- Ga₃AlP₄ (Amm2, no. 38), neutral P vacancy (V_P) (next to 4 Ga), calculated in a cell of 32 atoms: r2SCAN (remark: doubtful: the moment doesn't fit the electron count, so bands are partly filled on this k-mesh) cell spin magnetic moment 0.665 μB, maximum local spin moment 0.063 μB
- W₅Mo₂ (I4/mmm, no. 139): SevenNet-l3i5 (machine-learned potential) ΔE_f -0.02 eV per atom
- In₅GaAs₂P₄ (P1, no. 1): PET-OMat-S (machine-learned potential) speed of sound (longitudinal, polycrystalline) 4.518 km/s, shear sound speed (polycrystalline) 2.548 km/s, θ_D from elastic constants 283.3 K
- In₃AlO₆ (R3, no. 146), Si incorporated on the Al sublattice (Si_Al), 1-in-4 replacement: MACE-MPA-0+D3(BJ) (machine-learned potential) substitutional energy 1.17 eV